- Si dangling bond back-bonded to three C atoms near the SiO₂/4H-SiC(11-20) interface, 0.8 Å into the 4H-SiC from interface 1, total charge 0, reaction: Si• + H2 → Si-H + H: r²SCAN+rVV10 (remark: one path at one site in one model; the same calculation in HSE06 missed its lab check) formation energy of the initial state from the neutral dangling bond and gas-phase H₂ -0.04 eV, apparent reaction barrier measured from the isolated neutral dangling bond and gaseous H₂ 0.62 eV, reaction energy from isolated reactants to isolated products 0.74 eV